Calculated properties

[DFT-LDA] Li8TiO6 [P63cm], cell parameters taken from Li8SiO6: mean distance to the nearest neighbour = 1.841 Å, mean distance from the Ti site to its 4 nearest neighbours = 1.789 Å
[GGA-PBE] Sc5AlN6 [C2/m], [100] axis strained by +1%, remaining dimensions unchanged: mean distance to the nearest neighbour = 2.206 Å, shortest distance from N to its first shell of neighbours = 2.160 Å, longest distance from N to its first shell of neighbours = 2.283 Å
[r2SCAN meta-GGA] Ir2Ni [P-3m1], cell parameters taken from Co2Ni: mean distance to the nearest neighbour = 2.410 Å, mean distance from the Ir site to its 12 nearest neighbours = 2.482 Å
[GGA-PBEsol] TaSiC2 [P3m1], on the lattice of TiSiC2: mean distance to the nearest neighbour = 1.902 Å, mean distance from the Ta site to its 4 nearest neighbours = 2.027 Å
[r2SCAN meta-GGA] TiIrCo2 [P4/mmm], +1% biaxial strain in (110), no Poisson relaxation: mean distance to the nearest neighbour = 2.589 Å, shortest distance from Co to its first shell of neighbours = 2.589 Å, longest distance from Co to its first shell of neighbours = 2.615 Å
[r2SCAN meta-GGA] RuTaCN [P63mc], on the lattice of RuMoCN: mean distance to the nearest neighbour = 2.058 Å, mean distance from the Ta site to its 6 nearest neighbours = 2.191 Å
[r2SCAN meta-GGA] Ni2PdIn3 [Cmmm], +3% biaxial strain in (001), no Poisson relaxation: mean distance to the nearest neighbour = 2.701 Å, shortest distance from Pd to its first shell of neighbours = 2.753 Å, longest distance from Pd to its first shell of neighbours = 2.787 Å
[DFT-LDA] Ba2InSbSe5 [Cmc21], +3% biaxial strain in the (001) plane, other dimensions held: mean distance to the nearest neighbour = 2.789 Å, shortest distance from Ba to its first shell of neighbours = 3.272 Å, longest distance from Ba to its first shell of neighbours = 3.612 Å
[GGA-PBEsol] ordered InTe0.5Se0.5, atomically thin sheet, in-plane εxx = εyy = -1.5%: mean distance to the nearest neighbour = 2.722 Å, height between the outermost atoms = 5.508 Å, shortest distance from Te to its first shell of neighbours = 2.794 Å, longest distance from Te to its first shell of neighbours = 2.794 Å
[GGA-PBEsol] Zr3TeSe3S2 [R3], on the lattice of Pt3TeSe3S2: mean distance to the nearest neighbour = 2.550 Å, mean distance from the Zr site to its 6 nearest neighbours = 2.598 Å
[GGA-PBE] KRu4O8 [I4/m], +1% uniaxial strain along [001], other dimensions held: mean distance to the nearest neighbour = 2.044 Å, shortest distance from Ru to its first shell of neighbours = 1.937 Å, longest distance from Ru to its first shell of neighbours = 2.066 Å
[GGA-PBE] TiPtSi2 [P4/mmm], cell parameters taken from TiNiSi2: mean distance to the nearest neighbour = 2.600 Å, mean distance from the Pt site to its 12 nearest neighbours = 2.632 Å
[GGA-PBE] Si2P2O [Cmc21], +2% biaxial strain in (001), no Poisson relaxation: mean distance to the nearest neighbour = 1.914 Å, shortest distance from O to its first shell of neighbours = 1.688 Å, longest distance from O to its first shell of neighbours = 1.688 Å
[GGA-PBEsol] Fe3Ni2 [C2/m], +1.2% equibiaxial strain in (100) (remark: doubtful: the cells may differ in a second way, such as a distortion that only some of them made, so their differences needn't come from the stated change): mean distance to the nearest neighbour = 2.365 Å, shortest distance from Ni to its first shell of neighbours = 2.326 Å, longest distance from Ni to its first shell of neighbours = 3.099 Å, strain normal to the (100) plane = -1.690 %
[GGA-PBEsol] In2GaP3 [P3m1], +2.4% [1-100]/[11-20] shear strain: mean distance to the nearest neighbour = 2.441 Å, shortest distance from Ga to its first shell of neighbours = 2.350 Å, longest distance from Ga to its first shell of neighbours = 2.459 Å
[GGA-PBE] V3GeTe5Se [Fmm2], +3% [010]/[001] shear strain: mean distance to the nearest neighbour = 2.708 Å, shortest distance from Ge to its first shell of neighbours = 2.721 Å, longest distance from Ge to its first shell of neighbours = 3.030 Å